Ge3Si (Cm), neutral Ge vacancy defect (Vac_Ge) (site 6 of 9), supercell of 36 atoms
functional: PBEsol
mean outward displacement of first-shell atoms from the defect site: -0.357 Å
max. displacement of host atoms: 0.453 Å

HfN2Ti2Zr (Cmmm), neutral Zr vacancy defect (Vac_Zr), supercell of 24 atoms
functional: r2SCAN
mean outward displacement of first-shell atoms from the defect site: 0.033 Å
max. displacement of host atoms: 0.093 Å

AlIn5N6 (R3), neutral In vacancy defect (Vac_In) (site 1 of 3), supercell of 24 atoms
functional: PBEsol
mean outward displacement of first-shell atoms from the defect site: 0.295 Å
max. displacement of host atoms: 0.338 Å

Al2In3N6Sc (P3m1), neutral N vacancy defect (Vac_N) (site 6 of 6), supercell of 36 atoms
functional: PBEsol
mean outward displacement of first-shell atoms from the defect site: -0.094 Å
max. displacement of host atoms: 0.158 Å

Si2N2O (Cmc21), neutral Si vacancy, 30-atom cell
functional: r2SCAN
mean outward displacement of first-shell atoms from the defect site: 0.138 Å
max. displacement of host atoms: 0.365 Å

Ga2SeTe (P3m1), neutral Ga vacancy defect (Vac_Ga) (site 1 of 8), supercell of 48 atoms
functional: PBE+D3(BJ)
mean outward displacement of first-shell atoms from the defect site: 0.029 Å
max. displacement of host atoms: 0.526 Å

MoSi6W2 (Fmmm), neutral Si-on-W antisite (Si_W), supercell of 27 atoms
functional: r2SCAN
mean outward displacement of first-shell atoms from the defect site: 0.030 Å
max. displacement of host atoms: 0.185 Å

HfN2Zr (P-6m2), neutral Zr-on-Hf antisite (Zr_Hf), supercell of 36 atoms
functional: PBE
mean outward displacement of first-shell atoms from the defect site: 0.020 Å
max. displacement of host atoms: 0.021 Å

Cd5SSe4 (Imm2), neutral Cd vacancy (next to 4 Se), 30-atom cell
functional: r2SCAN
mean outward displacement of first-shell atoms from the defect site: -0.197 Å
max. displacement of host atoms: 0.233 Å

Ga2SeS (P-6m2), neutral S vacancy, 32-atom cell
functional: PBE+D3(BJ)
mean outward displacement of first-shell atoms from the defect site: -0.153 Å
max. displacement of host atoms: 0.154 Å

BiS3Sb3Te3 (Cm), neutral Bi-on-Te antisite (Bi_Te) (5-fold site), supercell of 30 atoms
functional: PBE+D3(BJ)
mean outward displacement of first-shell atoms from the defect site: -0.052 Å
max. displacement of host atoms: 0.095 Å

CN2NbW2 (P-6m2), neutral N vacancy defect (Vac_N), supercell of 24 atoms
functional: LDA
mean outward displacement of first-shell atoms from the defect site: 0.001 Å
max. displacement of host atoms: 0.033 Å